asymmetric 43.2° grain boundary (5 -8 4)/(-10 -2 1) (Σ35) in fcc Ir; LAK + Landauer transport (remark: the same calculation in r2SCAN missed its lab check; a form of nearly equal energy has another resistance); specific resistance 0.671 fΩ m²; mean electron reflection probability (incident from the (5 -8 4) grain) 56.4 %; mean electron reflection probability (incident from the (-10 -2 1) grain) 57.7 %; Landauer conductance per area 0.8495 ×10¹⁵ S/m²